First-principles data

According to r2SCAN on HSE06 geometries, a vacancy of O in bixbyite In2O3 (Ia-3) (charge +1, spin 1/2, about C1 symmetry, nucleus: In with 5 O at 2.10 to 2.18 Å, 4.12 Å from the atom with the most spin) (remark: probably depends on the cell's size; the isotropic part lacks core polarization) has an isotropic ¹¹⁵In hyperfine coupling a of 393 MHz and an axial ¹¹⁵In hyperfine coupling b (A∥ = a + 2b) of 7.26 MHz. According to DD-PBE0 on HSE06 geometries, a sulfur dopant on an oxygen site (S_O) in InGaZnO₄ (indium gallium zinc oxide) (#10) (Ga and Zn ordered in rows, charge +1, spin 1/2, on the O site with 2 Ga and 2 Zn at a mean 2.03 Å, about Cs symmetry, nucleus: In with 6 O at 2.12 to 2.26 Å, 3.38 Å from the atom with the most spin) (remark: this charge is never the stable one; the isotropic part lacks core polarization) has an isotropic ¹¹⁵In hyperfine coupling a of -24.3 MHz and an axial ¹¹⁵In hyperfine coupling b (A∥ = a + 2b) of -0.59 MHz. At the HSE06 level, the indium-indium pair (In_Si–In_Si) in diamond cubic elemental silicon (#227) (charge -1, spin 1/2, about D3d symmetry, nucleus: In with 3 Si at 2.51 Å and 1 In at 2.78 Å, part of the defect and with the most spin, mean of 2 alike) (remark: the isotropic part lacks core polarization) shows an isotropic ¹¹⁵In hyperfine coupling a of 60.8 MHz and an axial ¹¹⁵In hyperfine coupling b (A∥ = a + 2b) of 137 MHz.